First-principles data

## Ta3W (110) in P4/mmm, no. 123
r²SCAN results
workfunction: 4.84 eV

## LiBe3AlC2H2 in P63mc, no. 186, element: C
r2SCAN, with a core hole results
mean C 1s BE (with core hole): 282.18 eV
range of C 1s core-level binding energies across sites: 0.39 eV